Calculated properties

1. bare (111)-oriented palladium surface, surface Pd atom (bonded to 9 Pd, and to N of the adsorbate; 0.1 Å above the adsorbate-free surface's top heavy atom) beside intact adsorbed pyridine, coverage 0.95 per nm²: PBEsol ΔSCF on r2SCAN+rVV10 geometries (remark: its lab check passed, but had no case like this) binding energy of the Pd 3d5/2 photoemission line (zero at the Fermi level, calibrated using one measured line) 335.22 eV, Pd 3d5/2 BE shift from the substrate signal 0.13 eV